Ba6ScAl3O12 (Amm2)
functional: hybrid DFT (HSE06)
remark: doubtful: it includes the strain energy of another functional's geometry
ΔE_mix vs. I4/mmm Ba3Al2O6 and I4/mmm Ba3Sc2O6: 0.809 meV atom⁻¹